rev-vdW-DF2//r2SCAN+rVV10 run on amorphous SiO2 with 4.1 OH per nm², reaction O-[C4H12NSi]* + HfCp2Cl2 → O-Hf(C5H5)2Cl* + [C4H12NSi]Cl (HfCp2Cl2 = dichlorobis(cyclopentadienyl)hafnium) at a full inhibitor layer of bis(dimethylamino)dimethylsilane (bound by SiMe2(NMe2)2 + H* → SiC4H12N* + C2H7N; 2.1 per nm²), less one molecule per cell,, 1.45 nm² cell (remark: not checked against measurements; one patch of a glass that a learned potential made; the reference layer relaxed to a lower form; the slab has a lower form) finished: energy change of reaction from isolated reactants to adsorbed products = 0.06 eV, reaction energy between isolated reactants and isolated products = 0.25 eV
RPBE//rev-vdW-DF2 run on scission of surface-bound Al(C2H5)3 into surface-bound Al(C2H5)2 and C2H5 on the Al/Co termination of CoAl(110) (remark: this method puts whole depositions too far uphill) finished: reaction energy with each species adsorbed separately = -0.45 eV
HSE06-D3(BJ)//r2SCAN+rVV10 run on otherwise H-covered Si(110), reaction SiHCl(g) → SiHCl* (addition to dangling bonds; the Si atom bridges the two sites) at two bonded surface atoms (bare Si and bare Si), 1.25 nm² cell (remark: not checked against measurements) finished: reaction energy with the separated reactants as the zero of energy, to the product = -3.04 eV
optB88-vdW//rev-vdW-DF2 run on surface reaction CH2C_ads → CH2_ads + C_ads over Ru(10-15) (remark: not checked against measurements) finished: reaction energy with each species adsorbed separately = 0.35 eV